Simulation summary

Within RPBE-D3//r²SCAN+rVV10, atomic F adsorbed on α-cristobalite SiO2(101) with 4.9 Si-H per nm² (coverage 0.61 per nm², reacted: on 1 Si, H came loose from the slab, and in the surface 1 Si-H bond opened) (remark: not checked against measurements; other products may be lower) is found to have a reactive adsorption energy E_ads vs. gas-phase adsorbate (more negative = stronger binding) of -2.70 eV. gaseous SnF2Br (name: bromodifluorotin) was studied in ωB97M-V//ωB97X-D3(BJ), where its Sn 5s contribution to the orbital occupied by the extra electron at the optimized anion geometry equals 33 %, its Br 4p contribution to the orbital occupied by the extra electron at the optimized anion geometry equals 30 %, its Sn 5p contribution to the orbital occupied by the extra electron at the optimized anion geometry equals 20 %, its F 2p contribution to the orbital occupied by the extra electron at the optimized anion geometry equals 14 % and its root-mean-square radius of the excess electron's orbital at the optimized anion geometry equals 2.1 Å. Within r²SCAN, an In atom (bonded to 6 O at 2.07 to 2.39 Å) in amorphous 3:1:2 indium-gallium-zinc oxide (defect-free, melt-quenched sample 5) (remark: such values missed their lab check, which had only other elements; a learned potential made the glass) is found to have a ¹¹⁵In NMR quadrupolar coupling parameter C_Q of -229 MHz and an EFG asymmetry parameter η of 0.23. Within r²SCAN, ZrO2:Gd (Pca2₁, 6.25% cation-site substitution, 1.56% of O sites vacant for charge balance) ((111) film, +2% biaxial strain, Zr30Gd2O63 SQS cell, homogeneous polarization switching via Pbcm with O crossing the cation planes) (remark: not checked against measurements) is found to have an activation barrier for ferroelectric switching of 165.2 meV per formula unit, a ΔE(reversed − initial), same dopant site occupancy of -0.1 meV per formula unit and a spontaneous polarisation along c, taken as half the switched charge of 73.3 μC/cm2.